- Si(111), with one H on each top Si atom, band of the antisymmetric Si-C stretch of CH3 bonded to Si (mixed with the rock of CH3 bonded to Si; 2 modes per cell) at the reacting site after the step Si-H* + SiMe3(NMe2) → Si-SiMe3* + HNMe2, 1.2 nm² cell: rev-vdW-DF2 (remark: the product may have lower forms) bond length averaged over the stretching bonds 1.884 angstrom
- adsorbate-free Mo(110), band of the W-F stretch of F bonded to W (one mode per cell) at the reacting site before the step WF5* → WF4* + F* (earlier: WF6 dissociates at its bond to F), 1.1 nm² surface cell: rev-vdW-DF2 bond length averaged over the stretching bonds 1.924 angstrom
- clean β-Si3N4(0001) surface, band of the antisymmetric C-H stretch of CH3 bonded to N (the 2nd highest in wavenumber of 3 such; one mode per cell) at the reacting site after the step SiMe3(NMe2) → SiMe3* + NMe2*, 1.5 nm² surface cell: r²SCAN+rVV10 (remark: the product may have lower forms) bond length averaged over the stretching bonds 1.092 angstrom, axial component of the bond's Cartesian interatomic force constant 29.6 eV/Å²
- adsorbate-free Ir(111), band of the symmetric Ir-N stretch of NH2 bonded to two Ir (2 modes per cell) at the reacting site after the step N2H4 → NH2* + NH2* (N2H4 dissociates at its N-N bond), 1.0 nm² surface cell: rev-vdW-DF2 (remark: the product may have lower forms) bond length averaged over the stretching bonds 2.086 angstrom
- bare Ru(0001), band of the antisymmetric C-H stretch of CH3 bonded to Al (2 modes per cell) at the reacting site after the step AlMe3 → AlMe2* + Me*, 1.0 nm² cell: r²SCAN+rVV10 (remark: the product may have lower forms) bond length averaged over the stretching bonds 1.095 angstrom, axial component of the bond's Cartesian interatomic force constant 30.0 eV/Å²
- OH-terminated α-cristobalite SiO2(101) with 4.9 single Si-OH groups per nm², band of the C-O stretch of CO bonded to Ru (the higher in wavenumber of 2 such; one mode per cell) at the reacting site before the step O-Ru(C5H5)(CO)2* + H2O → O-Ru(OH)(CO)2* + CpH (earlier: RuCpEt(CO)2 binds at O-H and loses Et as C2H6), 1.6 nm² surface cell: r²SCAN+rVV10 bond length averaged over the stretching bonds 1.148 angstrom, axial component of the bond's Cartesian interatomic force constant 102.3 eV/Å²
- hydroxylated α-Al2O3(0001), with 15.3 bridging OH per nm², band of the symmetric C-H stretch of CH3 bonded to Al (2 modes per cell) at the reacting site after the step O-SiMe3* + AlMe3 → O-AlMe2* + SiMe4 (earlier: SiMe3(NMe2) binds at O-H and loses NMe2 as HNMe2), 1.4 nm² cell: rev-vdW-DF2 (remark: the product may have lower forms) bond length averaged over the stretching bonds 1.107 angstrom
- amorphous HfO2 with a surface OH density of 6.7 nm⁻², band of the symmetric Hf-O stretch of OH bonded to two Hf (mixed with the Hf-O stretch of OH bonded to Hf; one mode per cell) at the reacting site before the step O-H* + HfCl4 → O-HfCl3* + HCl, 1.2 nm² surface cell: rev-vdW-DF2 (remark: one small patch, and a learned potential made the glass) bond length averaged over the stretching bonds 2.123 angstrom